Computed values

SrGeO$_3$ (P$\bar{1}$, #2), electron transport by r2SCAN + spin-orbit coupling -> Seebeck coefficient S at T = 600 K and doping concentration 1e+18 cm⁻³ -476 μV/K, Seebeck coefficient S at T = 600 K and doping concentration 1e+19 cm⁻³ -281 μV/K, Seebeck coefficient S at T = 600 K and doping concentration 1e+20 cm⁻³ -113 μV/K
Ba2MgF6 (I4/mmm), holes by r2SCAN + spin-orbit coupling (remark: The holes are so heavy that they may hop rather than move in bands, which the calculation assumes) -> Seebeck coefficient S at T = 600 K and doping concentration 1e+18 cm⁻³ 867 μV/K, Seebeck coefficient S at T = 600 K and doping concentration 1e+19 cm⁻³ 669 μV/K, Seebeck coefficient S at T = 600 K and doping concentration 1e+20 cm⁻³ 470 μV/K, Seebeck coefficient S at T = 600 K and doping concentration 1e+21 cm⁻³ 271 μV/K
AgSbTe2 (R-3m), electrons by r2SCAN + spin-orbit coupling (remark: The undoped crystal's own electrons and holes change the coefficient by 10 μV/K or more up to 10²⁰ per cm³ at 300 K, up to 10²¹ at 600 K and up to 10²¹ at 900 K, and the second set's often at heavier doping and lower temperature too. Those values, of which some even have their sign reversed, hang on the overlap, and on giving electrons and holes the same relaxation time. r2SCAN can close a real gap. HSE06 gives these bands no gap) -> Seebeck coefficient S at T = 600 K and doping concentration 1e+18 cm⁻³ 23 μV/K, Seebeck coefficient S at T = 600 K and doping concentration 1e+19 cm⁻³ 23 μV/K, Seebeck coefficient S at T = 600 K and doping concentration 1e+20 cm⁻³ 20 μV/K, Seebeck coefficient S at T = 600 K and doping concentration 1e+21 cm⁻³ -31 μV/K
Ca$_2$SnTe$_3$ (Immm, #71), electron transport by HSE06 + spin-orbit coupling -> Seebeck coefficient S at T = 600 K and doping concentration 1e+18 cm⁻³ -596 μV/K, Seebeck coefficient S at T = 600 K and doping concentration 1e+19 cm⁻³ -399 μV/K, Seebeck coefficient S at T = 600 K and doping concentration 1e+20 cm⁻³ -209 μV/K, Seebeck coefficient S at T = 600 K and doping concentration 1e+21 cm⁻³ -44 μV/K
Nb2O3 (R-3), holes by HSE06 + spin-orbit coupling -> Seebeck coefficient S at T = 600 K and doping concentration 1e+18 cm⁻³ 341 μV/K, Seebeck coefficient S at T = 600 K and doping concentration 1e+19 cm⁻³ 355 μV/K, Seebeck coefficient S at T = 600 K and doping concentration 1e+20 cm⁻³ 197 μV/K, Seebeck coefficient S at T = 600 K and doping concentration 1e+21 cm⁻³ 53 μV/K
RbSr(CO$_3$)F (P$\bar{6}$m2, #187), hole carriers by HSE06 + spin-orbit coupling -> Seebeck coefficient S at T = 600 K and doping concentration 1e+18 cm⁻³ 721 μV/K, Seebeck coefficient S at T = 600 K and doping concentration 1e+19 cm⁻³ 522 μV/K, Seebeck coefficient S at T = 600 K and doping concentration 1e+20 cm⁻³ 324 μV/K, Seebeck coefficient S at T = 600 K and doping concentration 1e+21 cm⁻³ 129 μV/K
rosenhahnite (Ca$_3$Si$_3$O$_8$(OH)$_2$), electron transport by r2SCAN + spin-orbit coupling -> Seebeck coefficient S at T = 600 K and doping concentration 1e+18 cm⁻³ -491 μV/K, Seebeck coefficient S at T = 600 K and doping concentration 1e+19 cm⁻³ -295 μV/K, Seebeck coefficient S at T = 600 K and doping concentration 1e+20 cm⁻³ -122 μV/K
PtIn$_8$O$_8$ (Fm$\bar{3}$m, #225), hole carriers by r2SCAN + spin-orbit coupling (remark: The undoped crystal's own electrons and holes change the coefficient by 10 μV/K or more up to 10¹⁸ per cm³ at 900 K, and the second set's often at heavier doping and lower temperature too. Those values hang on the gap, and on giving electrons and holes the same relaxation time. r2SCAN usually makes a gap too narrow. HSE06 gives these bands a gap of 1.66 eV) -> Seebeck coefficient S at T = 600 K and doping concentration 1e+18 cm⁻³ 792 μV/K, Seebeck coefficient S at T = 600 K and doping concentration 1e+19 cm⁻³ 594 μV/K, Seebeck coefficient S at T = 600 K and doping concentration 1e+20 cm⁻³ 395 μV/K, Seebeck coefficient S at T = 600 K and doping concentration 1e+21 cm⁻³ 192 μV/K
Zr3O3N2 (Cmcm), electrons by HSE06 + spin-orbit coupling -> Seebeck coefficient S at T = 600 K and doping concentration 1e+18 cm⁻³ -659 μV/K, Seebeck coefficient S at T = 600 K and doping concentration 1e+19 cm⁻³ -462 μV/K, Seebeck coefficient S at T = 600 K and doping concentration 1e+20 cm⁻³ -269 μV/K, Seebeck coefficient S at T = 600 K and doping concentration 1e+21 cm⁻³ -100 μV/K
Cu$_3$TaSe$_2$S$_2$ (Cmm2, #35), hole carriers by HSE06 + spin-orbit coupling -> Seebeck coefficient S at T = 600 K and doping concentration 1e+18 cm⁻³ 628 μV/K, Seebeck coefficient S at T = 600 K and doping concentration 1e+19 cm⁻³ 432 μV/K, Seebeck coefficient S at T = 600 K and doping concentration 1e+20 cm⁻³ 256 μV/K, Seebeck coefficient S at T = 600 K and doping concentration 1e+21 cm⁻³ 118 μV/K
AgCd2GaTe4 (I-42m), electrons by r2SCAN + spin-orbit coupling -> Seebeck coefficient S at T = 600 K and doping concentration 1e+18 cm⁻³ -280 μV/K, Seebeck coefficient S at T = 600 K and doping concentration 1e+19 cm⁻³ -118 μV/K, Seebeck coefficient S at T = 600 K and doping concentration 1e+20 cm⁻³ -60 μV/K
RbAl(SO$_4$)$_2$ (P$\bar{3}$m1, #164), electron transport by HSE06 + spin-orbit coupling -> Seebeck coefficient S at T = 600 K and doping concentration 1e+18 cm⁻³ -499 μV/K, Seebeck coefficient S at T = 600 K and doping concentration 1e+19 cm⁻³ -303 μV/K, Seebeck coefficient S at T = 600 K and doping concentration 1e+20 cm⁻³ -128 μV/K